First-principles data

Formula, Symmetry, System, Theory, Result
Ni3Pt4Cu, "P4/mmm, #123", +1% uniaxial strain along [001], PBEsol+DMFT, largest lasting moment of a d shell in the paramagnet 0.338 μB; largest instantaneous moment of a d shell 1.060 μB; mass enhancement of the quasiparticles 1.537
Fe3GaAl2, P4/mmm, -, PBEsol+DMFT, largest lasting moment of a d shell in the paramagnet 0.619 μB; largest instantaneous moment of a d shell 1.754 μB; mass enhancement of the quasiparticles 1.771
MgPbSn2Se4, "P2/m, #10", +1.8% shear strain between [100] and [010], LDA, energy relative to the unstrained cell 0.776 meV/atom; shear stress 0.547 GPa
Ga5N2PBi2, "R3m, #160", -, r2SCAN, volume 20.0 Å³/atom
Ni5In, "Cmmm, #65", spins ferromagnetic, PBEsol, net moment 0.20 μB/atom
SnPbSeTe, P4/nmm, -, rev-vdW-DF2, reflectance at 589 nm 63.42 %; extinction coefficient at 589 nm 4.341; refractive index at 193 nm 1.268; extinction coefficient at 193 nm 1.674
NaCdF3, "R3c, #161", "+2% uniaxial strain along [11-20], other dimensions held", SevenNet-l3i5 (machine-learned potential), "energy relative to the unstrained cell 1.559 meV/atom; uniaxial stress, positive in tension 1.651 GPa"
Fe3Cd, "Pm-3n, #223", -, PBEsol+DMFT, largest lasting moment of a d shell in the paramagnet 2.248 μB; largest instantaneous moment of a d shell 2.570 μB
TaFe2, "Fd-3m, #227", -, rev-vdW-DF2+SOC, "density of states within about 0.2 eV of the Fermi level 1.260 states/eV per atom; largest spin moment on one atom 1.498 μB; largest orbital moment on one atom, in size 0.110 μB"
MnFeRhGe, "F-43m, #216", -2.4% biaxial strain in the (111) plane, PBEsol, "orbital moment of the most magnetic element 0.027 μB; energy relative to the unstrained cell 19.73 meV/atom; mean in-plane stress, positive in tension -10.86 GPa"
Ru3Rh3Al2, "Pmmm, #47", -, LDA, energy of formation -0.21 eV/atom
PuCoC2, "Amm2, #38", -, PBEsol, lowest optical phonon at the zone centre (negative if imaginary) 170.5 cm⁻¹